First-principles data

r2SCAN+rVV10 predicts that the ligand transfer F* + Sn(acac)2 → acac* + SnF(acac), which hands acac to a top In atom (originally bonded to 3 O and 3 F) on fluorinated bixbyite In2O3(111), with 3.4 F per nm² (1.78 nm² cell) (remark: the reagent may bind far more strongly at the surface's O) has a ΔZPE of activation from the adsorbed state of -0.02 eV and a zero-point correction to the adsorption energy before reaction of 0.01 eV.

ωB97M-V//ωB97X-D3(BJ) predicts that the gas-phase protonolysis Al(N(CH3)2)3 + CH3SH → Al(N(CH3)2)2(CH3S) + HN(CH3)2 has a H(products) − H(reactants) at 298 K of -15.1 kJ mol⁻¹, a Gibbs free energy change for the reaction at 100 °C and 1 bar of -22.7 kJ mol⁻¹, a Gibbs free energy change for the reaction at 200 °C and 1 bar of -24.5 kJ mol⁻¹, a Gibbs free energy change for the reaction at 300 °C and 1 bar of -26.2 kJ mol⁻¹ and a Gibbs free energy change for the reaction at 400 °C and 1 bar of -27.8 kJ mol⁻¹.

rev-vdW-DF2 predicts that an ordered monolayer of the amine C4H11N (R-NH2 → RNH2*, R = butyl) on bare Al(111) surface (coverage 4.84 molecules nm⁻², 1 per surface cell) (remark: this kind of calculation missed its lab check; such changes were mostly too negative; a thicker slab binds a little more weakly; its size may be too small, as electrons can leak through the layer) has a work function shift ΔΦ on coating of -2.66 eV.

HSE predicts that an adsorbed Ni atom on free-standing monolayer 2H-WS2 under 2% biaxial compressive strain has a lowest-energy charge state for a mid-gap Fermi level of 0.00 e, a highest thermodynamically stable charge state of 1 e and a q_min (stable charge states) of 0.00 e.